When an In atom (neighbours O at 2.08, 2.12, 2.16, 2.17, 2.27 and 2.58 Å; nearest metal Ga at 2.99 Å; 4.58 Å from the defect) at an O vacancy holding one H (charge 0; as H on metal; the missing O was bonded to 1 In, 1 Ga and 1 Zn; nearest metals Zn at 1.8 Å, In at 2.4 Å, Ga at 2.8 Å, In at 3.2 Å and Zn at 3.4 Å) in amorphous InGaZnO4 of low density (5.53 g/cm³) is calculated with r²SCAN (remark: not checked against measurements; a learned potential made the glass; it may ionize in a larger cell; this method's Ga and In couplings were 30 to 70% too small in two measured radicals; the isotropic part lacks core polarization; this form is never the stable one in HSE06), the Fermi contact term for ¹¹⁵In is 82.6 MHz, the principal value of A(¹¹⁵In) with the smallest magnitude is 81.6 MHz, the principal value of A(¹¹⁵In) with the second-largest magnitude is 81.9 MHz and the strongest principal hyperfine coupling to the indium-115 nucleus is 84.4 MHz.